Computed values

| Crystal | Case | Theory | Remark | Result |
|---|---|---|---|---|
| indium-doped P6₃mc GaN with 1.39% substitution on the gallium sublattice (6.1×10²⁰ dopant atoms/cm³) | periodic dopants in charge state q = 0, undoped lattice parameters from r2SCAN, w/o SOC | DFT-r2SCAN | not checked against measurements | CB velocity ratio (doped/undoped, corrected for zone folding, at the E$_{F}$ expected for 1 e⁻ per dopant) 0.99; Bloch spectral weight of the unfolded CB where E$_{F}$ would lie if each dopant donated one electron 99 %; In-projected weight of the conduction band at the E$_{F}$ expected for one electron per dopant 1.6 %; CB weight on replaced host atom (undoped, at E$_{F}$ for n = N$_{dopant}$) 0.5 % |
| AlAs (F-43m) with a substitutional zinc concentration of 1.4×10²¹ cm⁻³ (6.25% of the aluminum sublattice) | periodic dopants in charge state q = 0, undoped lattice parameters from r2SCAN, w/o SOC | LAK on r2SCAN geometries | not checked against measurements | Fermi-surface band velocity as a fraction of the undoped band's, corrected for folding by the dopant superlattice 1.01; spectral weight of the band crossing E$_{F}$ after unfolding 74 %; fraction of the band's weight on zinc at the Fermi surface 6.8 %; wavefunction weight of the undoped band on the replaced atom at k$_{F}$ 1.2 % |
| heavily doped CdTe (F-43m) with 6.25% substitution of Te by I ([I] = 9.0×10²⁰ cm⁻³) | neutral dopant repeated periodically, cell clamped at the dopant-free r2SCAN+rVV10 lattice, SO coupling ignored | DFT-r2SCAN | not checked against measurements | Fermi-surface band velocity as a fraction of the undoped band's, corrected for folding by the dopant superlattice 0.98; spectral weight of the band crossing E$_{F}$ after unfolding 97 %; fraction of the band's weight on iodine at the Fermi surface 2.8 %; wavefunction weight of the undoped band on the replaced atom at k$_{F}$ 2.8 % |
| Si_Ti-doped TiO$_{2}$ anatase (I41/amd) at 6.25% Ti-site occupancy (1.8×10^21 cm^-3) | periodic dopants in charge state q = 0, undoped lattice parameters from r2SCAN, w/o SOC | DFT-r2SCAN | not checked against measurements | CB velocity ratio (doped/undoped, corrected for zone folding, at the E$_{F}$ expected for 1 e⁻ per dopant) 0.96; Bloch spectral weight of the unfolded CB where E$_{F}$ would lie if each dopant donated one electron 90 %; Si-projected weight of the conduction band at the E$_{F}$ expected for one electron per dopant 0.0 %; CB weight on replaced host atom (undoped, at E$_{F}$ for n = N$_{dopant}$) 6.0 % |
| SiGe (F-43m) with a substitutional beryllium concentration of 1.5×10²¹ cm⁻³ (6.25% of the germanium sublattice) | non-SOC calculation, ordered alloy host at its undoped r2SCAN lattice constants, periodic neutral impurity array | TASK on r2SCAN geometries | not checked against measurements | Fermi-surface band velocity as a fraction of the undoped band's, corrected for folding by the dopant superlattice 0.99; spectral weight of the band crossing E$_{F}$ after unfolding 81 %; fraction of the band's weight on beryllium at the Fermi surface 3.7 %; wavefunction weight of the undoped band on the replaced atom at k$_{F}$ 3.8 % |
| Zn$_{2}$SnO$_{4}$ (P$_{4122}$) with 25% of the Sn sites occupied by Ti (3.1×10²¹ cm⁻³) | periodic dopants in charge state q = 0, undoped lattice parameters from r2SCAN, w/o SOC | TASK on r2SCAN geometries | not checked against measurements | CB velocity ratio (doped/undoped, corrected for zone folding, at the E$_{F}$ expected for 1 e⁻ per dopant) 0.93; Bloch spectral weight of the unfolded CB where E$_{F}$ would lie if each dopant donated one electron 80 %; Ti-projected weight of the conduction band at the E$_{F}$ expected for one electron per dopant 7.0 %; CB weight on replaced host atom (undoped, at E$_{F}$ for n = N$_{dopant}$) 6.4 % |
| V-doped β-Ga$_{2}$O$_{3}$ (C2/m, 8.33% of Ga sites substituted, 3.2×10²¹ cm⁻³) | r2SCAN cell dimensions of the dopant-free crystal, periodic neutral dopants on 6-coordinate sites with O ligands, spin-orbit effects excluded | DFT-r2SCAN | not checked against measurements | CB velocity ratio (doped/undoped, corrected for zone folding, at the E$_{F}$ expected for 1 e⁻ per dopant) 0.82; Bloch spectral weight of the unfolded CB where E$_{F}$ would lie if each dopant donated one electron 80 %; V-projected weight of the conduction band at the E$_{F}$ expected for one electron per dopant 12 %; CB weight on replaced host atom (undoped, at E$_{F}$ for n = N$_{dopant}$) 4.0 % |
| R3m InGaZnO$_{4}$ with 11.1% of the Ga atoms replaced by Lu (1.4×10²¹ cm⁻³) | crystalline, separate Ga and Zn layers, periodic dopants (q = 0), undoped r2SCAN cell, w/o SOC | LAK on r2SCAN geometries | not checked against measurements | CB velocity ratio (doped/undoped, corrected for zone folding, at the E$_{F}$ expected for 1 e⁻ per dopant) 1; Bloch spectral weight of the unfolded CB where E$_{F}$ would lie if each dopant donated one electron 97 %; Lu-projected weight of the conduction band at the E$_{F}$ expected for one electron per dopant 1.1 %; CB weight on replaced host atom (undoped, at E$_{F}$ for n = N$_{dopant}$) 1.9 % |
| In2O3 (Ia-3) with La on 1.56% of the In sites (4.8×10²⁰ cm⁻³) | periodic array of neutral dopants, site beside 6 O, at the undoped r2SCAN lattice, site symmetry 2, no spin-orbit coupling | DFT-r2SCAN | not checked against measurements; another form is close in energy, and other methods may prefer it | CB velocity ratio (doped/undoped, corrected for zone folding, at the E$_{F}$ expected for 1 e⁻ per dopant) 0.99; Bloch spectral weight of the unfolded CB where E$_{F}$ would lie if each dopant donated one electron 98 %; La-projected weight of the conduction band at the E$_{F}$ expected for one electron per dopant 0.2 %; CB weight on replaced host atom (undoped, at E$_{F}$ for n = N$_{dopant}$) 0.9 % |
| heavily doped GaAs (F-43m) with 3.12% substitution of Ga by Ca ([Ca] = 6.9×10²⁰ cm⁻³) | periodic dopants in charge state q = 0, undoped lattice parameters from r2SCAN, w/o SOC | LAK on r2SCAN geometries | not checked against measurements; the mass is rough, as the band is strongly mixed | Fermi-surface band velocity as a fraction of the undoped band's, corrected for folding by the dopant superlattice 0.72 |
| arsenic-doped P6₃mc ZnO with 1.39% substitution on the zinc sublattice (5.9×10²⁰ dopant atoms/cm³) | neutral dopant array, unrelaxed cell (undoped r2SCAN lattice), site symmetry m, SOC off | TASK on r2SCAN geometries | not checked against measurements; another form is close in energy, and other methods may prefer it | Fermi-surface band velocity as a fraction of the undoped band's, corrected for folding by the dopant superlattice 0.95; spectral weight of the band crossing E$_{F}$ after unfolding 94 %; fraction of the band's weight on arsenic at the Fermi surface 1.2 %; wavefunction weight of the undoped band on the replaced atom at k$_{F}$ 0.7 % |
| ZnTe (F-43m) with a substitutional antimony concentration of 1.1×10²¹ cm⁻³ (6.25% of the tellurium sublattice) | neutral dopant repeated periodically, cell clamped at the dopant-free r2SCAN+rVV10 lattice, SO coupling ignored | LAK on r2SCAN geometries | not checked against measurements; the mass is rough, as the band is strongly mixed | Fermi-surface band velocity as a fraction of the undoped band's, corrected for folding by the dopant superlattice 1.02 |